Task: estimate the r2SCAN result for trigonal Pt₂Pd₃Si₄ in P3m1 (at p = 5 GPa).
Answer: lattice constant a 3.554 Å, lattice constant c 12.82 Å, density 9.731 g/cm³, mean distance to the nearest neighbour 2.376 Å, shortest distance from Si to its first shell of neighbours 2.314 Å and longest distance from Si to its first shell of neighbours 2.559 Å

Q: What does PBEsol give for hexagonal Zn₄InAlO₇ in P6₃/mmc (under uniaxial strain of -2.4% in the [11̄00] direction)?
A: The volume is 11.4 Å³/atom.

Q: What does HSE06 give for NaHCl2 in Pnnm (+3% uniaxial strain along [010])?
A: The lattice constant a is 5.817 Å, the lattice constant b is 7.157 Å, the density is 1.813 g/cm³, the mean distance to the nearest neighbour is 1.875 Å, the shortest distance from Cl to its first shell of neighbours is 1.550 Å and the longest distance from Cl to its first shell of neighbours is 1.550 Å.

Q: What does MEAM (force field) give for orthorhombic Pt₂Al in Pmma (-1% isotropic strain within the (100) plane)?
A: The energy relative to the unstrained cell is 3.183 meV/atom and the mean in-plane stress, positive in tension is -3.520 GPa.

Q: What does r2SCAN give for cubic perovskite LaCuO₃ (at p = 16 GPa)?
A: The theoretical band gap is 0.00 eV.

Task: estimate the PBEsol result for hexagonal GdPd₂In₃ in P6/mmm.
Answer: volume 20.9 Å³/atom

Task: estimate the r2SCAN result for tetragonal tungsten trioxide (WO₃) in P4/nmm (under +4.5% shear between [100] and [001]).
Answer: energy relative to the unstrained cell 5.537 meV/atom and shear stress 2.791 GPa

Task: estimate the PBEsol result for monoclinic Ca₂HgC₃N₆ in C2/m (constrained to the Cd₂HgC₃N₆ lattice).
Answer: theoretical smallest direct gap 2.039 eV

Q: What does MACE-MPA-0 (machine-learned potential) give for rhombohedral Nb₂TiZr₂N₅ in R3m?
A: The energy of formation is -1.42 eV/atom.

Task: estimate the MACE-MPA-0 (machine-learned potential) result for trigonal YCu₂As₂ in P3̄m1.
Answer: energy of formation -0.63 eV/atom

Q: What does HSE06 give for rhombohedral RaTiF₆ in R3̄m?
A: The theoretical smallest direct gap is 6.814 eV.

Q: What does r2SCAN+rVV10 give for rhombohedral Ta₄HfSSe₉ in R3m?
A: The volume is 22.5 Å³/atom.

Task: estimate the r2SCAN result for orthorhombic RuCu₂Al₄ in Cmmm.
Answer: bulk modulus 143 GPa

Task: estimate the LDA result for monoclinic Ga₄Al₂P₃As₃ in Pm.
Answer: hole mass (harmonic mean over directions) 0.171 m_e

Task: estimate the MACE-MPA-0 (machine-learned potential) result for Ta2Mn3Al in Cmmm (-1.2% biaxial strain in the (001) plane).
Answer: volume 13.7 Å³/atom

Task: estimate the PBEsol result for tetragonal hafnium titanate (HfTiO₄) in P4̄2₁m (-0.8% isotropic strain within the (001) plane).
Answer: energy relative to the unstrained cell 1.897 meV/atom and mean in-plane stress, positive in tension -3.049 GPa